| Compound | Symmetry | experiment | Theory | G-modulus [GPa] | Young's modulus [GPa] |
|---|---|---|---|---|---|
| lithium aluminum germanide (LiAlGe) | P4/nmm | - | r2SCAN | 26.5 | 66.8 |
| strontium ruthenium oxide (Sr2Ru2O7) | Cmc21 | - | r2SCAN | 55 | 141 |
| bismuth titanium oxide (Bi2TiO5) | Cmc21 | - | r2SCAN | 39 | 88 |
| ordered Ga0.5Al0.5Bi | I-42d | - | r2SCAN+rVV10 | 25 | 64 |
| α-PbO2-type GeO2 | Pbcn | GeO2 (amorphous, vitreous): shear modulus 18.9 GPa (77 K), Young's modulus 43.3 GPa (298 K) | r2SCAN | 149 | 375 |
| BiAsO | P21/m | - | r2SCAN | 21 | 55 |
| Ge4Mo3N9 | P63/mmc | - | r2SCAN | 72 | 177 |
| RbK3Hg4Sb4Te10Se2 | Pm | - | r2SCAN | 6 | 16 |
| ordered Sn1.5Ge0.5O3 | R3 | - | r2SCAN | 22 | 55 |
| KBO2 | R-3c | - | r2SCAN | 15 | 41 |
| Bi6TaO12 | R-3 | - | r2SCAN+rVV10 | 29 | 78 |
| Li2Pd5In2 | P4/mmm | - | r2SCAN | 38 | 101 |
| MgSb2O6 | P42/mnm | - | r2SCAN | 107 | 270 |
| ThAsH | P63/mmc | - | r2SCAN | 73 | 179 |
| intermetallic KAu8Ga14 | I4/mmm | - | r2SCAN+rVV10 | 16 | 46 |
| magnesium hafnium nitride (MgHf3N) | Cmcm | - | r2SCAN | 78 | 194 |
| cadmium gallium oxide (CdGa2O4) | R3m | - | PBEsol | 52 | 140 |
| SiO2 | Cc | SiO2 (amorphous, vitreous silica): Young's modulus 72 GPa; SiO2 (amorphous, vitreous): shear modulus 31 GPa (298 K) | r2SCAN | 29 | 62 |
| RbCa2Y3In2Te8 | C2/m | - | r2SCAN | 21 | 52 |
| strontium copper oxide (Sr6Cu2O9) | P4/mnc | - | r2SCAN+U | 40 | 104 |
| In5Se2S4 | C2/m | - | PBEsol | 26 | 67 |
| barium zinc iodide (BaZnI4) | P21/c | - | r2SCAN | 6 | 15 |
| intermetallic NiCu7 | Fm-3m | - | r2SCAN | 63 | 168 |
| lead telluride (PbTe) | P63/mmc | PbTe (Fm-3m): shear modulus 21.1 GPa (300 K, from measured sound speeds, ultrasonic pulse-echo), Young's modulus 56.9 GPa | r2SCAN | 24 | 60 |
| LaNiPO | P4/nmm | - | r2SCAN | 50 | 129 |
| intermetallic Ta8MoGa2Sn | P42/mmc | - | r2SCAN | 56 | 154 |
| mercury gallium telluride (HgGa2Te2) | P-6m2 | - | r2SCAN+rVV10 | 14 | 35 |
| intermetallic Fe2Pd6Cu | Fmmm | - | r2SCAN | 54 | 147 |
| Zr2BN | Cmcm | - | r2SCAN | 130 | 322 |
| scheelite-type NaIO4 | I41/a | - | r2SCAN+rVV10 | 22 | 55 |
| RuPo2 | Pa-3 | - | r2SCAN | 65 | 160 |
| MnCu3 | I4/mmm | - | r2SCAN | 61 | 159 |